{"formula": "Ga2InSe3", "sg": "C2/m", "xc": "rev-vdW-DF2", "crystal density [g cm⁻³]": 5.08, "signed distance to the hull of all other phases (positive above) [meV per atom]": 11}
{"formula": "BaCaTi2O6", "sg": "R3", "xc": "r2SCAN", "crystal density [g cm⁻³]": 5.03, "signed distance to the hull of all other phases (positive above) [meV per atom]": 34, "atomization energy per atom [eV atom⁻¹]": 6.45}
{"formula": "YAlTe", "sg": "P-3m1", "xc": "r²SCAN+rVV10", "crystal density [g cm⁻³]": 4.56, "atomization energy per atom [eV atom⁻¹]": 4.38, "electronic density of states at the Fermi level N(EF) [per eV per atom]": 0.279}
{"formula": "VCo2Si", "sg": "Fm-3m", "xc": "r2SCAN", "crystal density [g cm⁻³]": 7.33, "signed distance to the hull of all other phases (positive above) [meV per atom]": -59, "atomization energy per atom [eV atom⁻¹]": 5.16, "electronic density of states at the Fermi level N(EF) [per eV per atom]": 0.67}
{"formula": "beta-GaSe", "sg": "P63/mmc", "xc": "r²SCAN+rVV10", "crystal density [g cm⁻³]": 5.02, "signed distance to the hull of all other phases (positive above) [meV per atom]": -90, "atomization energy per atom [eV atom⁻¹]": 3.54, "experimental value": "density 5.03 g/cm³ (hexagonal)"}
{"formula": "WOI3", "sg": "Immm", "xc": "r²SCAN+rVV10", "crystal density [g cm⁻³]": 6.41, "atomization energy per atom [eV atom⁻¹]": 3.88}
{"formula": "Cu8Zn15Te6", "sg": "P-4m2", "xc": "LDA", "crystal density [g cm⁻³]": 7.17, "electronic density of states at the Fermi level N(EF) [per eV per atom]": 0.19}
{"formula": "Mg2PBr", "sg": "Pna21", "xc": "r²SCAN+rVV10", "crystal density [g cm⁻³]": 2.48, "atomization energy per atom [eV atom⁻¹]": 3.14}
{"formula": "In2HgMg", "sg": "I4/mmm", "xc": "r2SCAN", "crystal density [g cm⁻³]": 8.03, "atomization energy per atom [eV atom⁻¹]": 1.81, "electronic density of states at the Fermi level N(EF) [per eV per atom]": 0.405}
{"formula": "Dy2Pt4Ga3", "sg": "R-3m", "xc": "r2SCAN", "crystal density [g cm⁻³]": 13.43, "signed distance to the hull of all other phases (positive above) [meV per atom]": 179, "electronic density of states at the Fermi level N(EF) [per eV per atom]": 0.30}
{"formula": "Al3Tl4Si3O12Cl", "sg": "P-43n", "xc": "r2SCAN", "crystal density [g cm⁻³]": 4.87, "signed distance to the hull of all other phases (positive above) [meV per atom]": 30, "atomization energy per atom [eV atom⁻¹]": 5.53}
{"formula": "ZrTe2Se", "sg": "P21/m", "xc": "r²SCAN+rVV10", "crystal density [g cm⁻³]": 6.31, "signed distance to the hull of all other phases (positive above) [meV per atom]": 42, "atomization energy per atom [eV atom⁻¹]": 4.39, "electronic density of states at the Fermi level N(EF) [per eV per atom]": 0.14}